Calculated properties

## orthorhombic BeCdSeTe (Pmm2), +1.5% strain along [001], no Poisson relaxation
PBEsol results
strain-induced change in total energy: 1.432 meV atom⁻¹
stress along the uniaxial loading direction (positive for tension): 1.263 GPa

## monoclinic InAlBP₃ (Cm), +2.4% strain along [010], no Poisson relaxation
WC results
strain-induced change in total energy: 4.761 meV atom⁻¹
stress along the uniaxial loading direction (positive for tension): 3.551 GPa

## hexagonal ordered GaTe₀.₅Se₀.₅ (P6̄m2), ε_[112̄0] = +2.4%, uniaxial
vdW-DF2 results
strain-induced change in total energy: 2.790 meV atom⁻¹
stress along the uniaxial loading direction (positive for tension): 1.188 GPa

## r-BN (R3m), ε_[112̄0] = +3%, uniaxial
GFN1-xTB (tight binding) results
strain-induced change in total energy: 18.97 meV atom⁻¹
stress along the uniaxial loading direction (positive for tension): 21.53 GPa

## B2 CoAl (Pm-3m), +1% biaxial strain in the (111) plane
MACE-MPA-0 (machine-learned potential) results
strain-induced change in total energy: 2.974 meV atom⁻¹
average in-plane normal stress (+ tensile, − compressive): 4.025 GPa

## orthorhombic InS (Pnnm), -3.6% biaxial strain in (100), no Poisson relaxation
PBEsol results
remark: doubtful: it relaxed to a cell whose proportions differ from the given one's by over 8%
strain-induced change in total energy: 25.41 meV atom⁻¹
average in-plane normal stress (+ tensile, − compressive): -5.388 GPa

## beta-Ga₂O₃, (010) biaxial strain, ε = -1.5%
r2SCAN results
strain-induced change in total energy: 5.646 meV atom⁻¹
average in-plane normal stress (+ tensile, − compressive): -5.809 GPa

## Sn3O4 (P21/c), +2% uniaxial strain along [001]
r²SCAN+rVV10 results
strain-induced change in total energy: 1.752 meV atom⁻¹
stress along the uniaxial loading direction (positive for tension): 1.823 GPa

## tetragonal LaAg₂Al₂ (I4/mmm), +1.5% biaxial strain in (110), no Poisson relaxation
PET-MAD-S 1.6 (machine-learned potential) results
remark: doubtful: it relaxed to a cell whose proportions differ from the given one's by over 8%
strain-induced change in total energy: 4.860 meV atom⁻¹
average in-plane normal stress (+ tensile, − compressive): 2.397 GPa

## D019 Fe₃Sn, (0001) biaxial strain, ε = +2.4%
MACE-MPA-0 (machine-learned potential) results
strain-induced change in total energy: 7.899 meV atom⁻¹
average in-plane normal stress (+ tensile, − compressive): 3.512 GPa

## triclinic Cu₂ZnSnS₃Se (P1), ε_[010] = +2%, uniaxial
PBEsol results
strain-induced change in total energy: 1.270 meV atom⁻¹
stress along the uniaxial loading direction (positive for tension): 1.029 GPa

## K2ScSbTe3S (Pm), -1.2% uniaxial strain along [001]
MACE-MPA-0 (machine-learned potential) results
strain-induced change in total energy: 0.600 meV atom⁻¹
stress along the uniaxial loading direction (positive for tension): -0.492 GPa

## tetragonal NaCuC₂ (P4/mmm), (110) biaxial strain, ε = +2%
r²SCAN+D4 results
strain-induced change in total energy: 9.958 meV atom⁻¹
average in-plane normal stress (+ tensile, − compressive): 4.513 GPa

## orthorhombic ordered Ba₀.₂₅Sr₀.₅Ca₀.₂₅O (Cmmm), (001) biaxial strain, ε = -0.8%
rigid-ion Morse (force field) results
strain-induced change in total energy: 1.004 meV atom⁻¹
average in-plane normal stress (+ tensile, − compressive): -1.191 GPa

## chalcopyrite ZnGeAs2 (I-42d), +3.6% biaxial strain in the (001) plane
PET-OMAD-S (machine-learned potential) results
strain-induced change in total energy: 16.81 meV atom⁻¹
average in-plane normal stress (+ tensile, − compressive): 3.044 GPa

## chalcopyrite LiInTe₂ (I4̄2d), (110) biaxial strain, ε = +1.6%
PET-OMat-S (machine-learned potential) results
strain-induced change in total energy: 2.255 meV atom⁻¹
average in-plane normal stress (+ tensile, − compressive): 0.641 GPa

## AlNbO4 (Cmmm), +1.5% uniaxial strain along [100]
SCAN results
strain-induced change in total energy: 3.931 meV atom⁻¹
stress along the uniaxial loading direction (positive for tension): 8.783 GPa

## trigonal SrBi₂O₆ (P3̄1m), (101̄0) biaxial strain, ε = +4.5%
r2SCAN results
strain-induced change in total energy: 23.51 meV atom⁻¹
average in-plane normal stress (+ tensile, − compressive): 5.000 GPa

## rutile GeO2 (P42/mnm), -0.8% uniaxial strain along [001]
rigid-ion Morse (force field) results
strain-induced change in total energy: 0.905 meV atom⁻¹
stress along the uniaxial loading direction (positive for tension): -3.861 GPa

## rhombohedral ordered Cd₀.₇₅Zn₀.₂₅Se₀.₂₅Te₀.₇₅ (R3m), (101̄0) biaxial strain, ε = -0.75%
optB88-vdW results
strain-induced change in total energy: 0.701 meV atom⁻¹
average in-plane normal stress (+ tensile, − compressive): -0.464 GPa

## In2Al2P3Sb (R3m), +1% biaxial strain in the (11-20) plane
PBEsol results
strain-induced change in total energy: 2.039 meV atom⁻¹
average in-plane normal stress (+ tensile, − compressive): 1.303 GPa

## cubic MgLaCu₂ (Fm3̄m), +3.6% biaxial strain in (111), no Poisson relaxation
HSE06 results
remark: doubtful
strain-induced change in total energy: 16.39 meV atom⁻¹

## 1T-HfSe2 (P-3m1), +1% uniaxial strain along [0001], other dimensions held
rev-vdW-DF2 results
strain-induced change in total energy: 0.222 meV atom⁻¹
stress along the uniaxial loading direction (positive for tension): 0.368 GPa

## zinc-blende Si₀.₅Ge₀.₅, +3.6% strain along [001], no Poisson relaxation
MS2 results
strain-induced change in total energy: 12.75 meV atom⁻¹
stress along the uniaxial loading direction (positive for tension): 5.242 GPa